formula; space group; system; theory; remark; volume [Å³ per atom]
SiSn; P6_3mc, No. 186; -; r²SCAN; -; 27.2
Sr3MgNi4O8; Pmmm, No. 47; -; PBE+U; -; 13.1
Ge2ZrTiO6; P4/mmm, No. 123; at a pressure of 2 GPa; SevenNet-0 (machine-learned potential); -; 12.9
HfC2; P6/mmm, No. 191; -; LDA; -; 9.0
ScSiGeNbO8; I-4m2, No. 119; -; SevenNet-l3i5 (machine-learned potential); -; 11.2
Sr2SiCO6; R32, No. 155; (0001) plane strained biaxially by +1%; PET-OMat-S (machine-learned potential); -; 15.9
TaWN2; Pmm2; -0.75% biaxial strain in the (001) plane; PBE; -; 10.5
SrCa2F6; P-3m1; -3.6% biaxial strain in the (0001) plane; PET-MAD-S 1.6 (machine-learned potential); -; 13.9
PtAl3; R-3m, No. 166; -; EAM (force field); doubtful: it relaxed to a cell whose proportions differ from the given one's by over 8%; 15.7
InAlO3; R3m; -; SevenNet-l3i5+D3(BJ) (machine-learned potential); -; 11.1
TaNbW2Se8; Pmm2, No. 25; (010) plane strained biaxially by -2.4%; GFN1-xTB (tight binding); -; 17.7
Zr3Mo3GaSn; R3, No. 146; +0.75% [1-100] uniaxial strain; PBEsol; -; 18.0
In4AlGaSb6; P3m1, No. 156; (0001) plane strained biaxially by -2.4%; PBE; -; 33.2
Nb3Cr2N5; C2/m, No. 12; (100) plane strained biaxially by +1.2%; PBE; -; 10.2
Sr3HfZrO7; I4mm; -; PBEsol; -; 14.6
Nb2V2CN3; Imm2, No. 44; -3% [001] uniaxial strain; PET-MAD-S 1.6 (machine-learned potential); -; 9.7